First-principles data

compound	case	functional	remark	result
zirconium interstitial in amorphous TaC	largest interstitial voids as initial sites, relaxed, arithmetic mean over sites	RPBE on r2SCAN geometries	the same calculation in r2SCAN missed its lab check; a learned potential made the glass; an estimate, as the glass settled further at some sites; the glass settled further at some sites; single hops understate the barrier to diffusion	saddle-point energy of the lowest-barrier hop relative to bulk Zr 0.75 eV
silicon at the coincidence-lattice interface of iridium (111) with the aluminum-terminated (0001) face of α-phase Al2O3	substitutional at the Ir site under greatest compression, 0.77 nm² per solute, 3:1 supercell matching, rotation 30°, in-plane strain in Al2O3 of -1.1% and -1.1%	r2SCAN	not checked against measurements; an idealized interface, with no sites tried inside the Al2O3; the cell's two interfaces act on each other across the thin layer	segregation energy ΔE_seg from a bulk Ir substitutional site (negative if bound) -0.51 eV
amorphous In-Zn-O with In:Zn = 2:1	O atom (bonded to 3 In and 1 Zn at 2.02 to 2.38 Å), non-defective cell, melt-quench realization 7	r2SCAN	such values missed their lab check; a learned potential made the glass	¹⁷O quadrupole coupling C_Q (eQV_zz/h) 4.23 MHz; electric-field-gradient (EFG) asymmetry η 0.09
amorphous In-Ga oxide (In:Ga = 2:1)	In atom (bonded to 5 O at 2.06 to 2.19 Å), defect-free, quenched sample 4	HSE06 on r2SCAN geometries	such values missed their lab check, which had only other elements; a learned potential made the glass	indium-115 quadrupolar coupling C_Q -165 MHz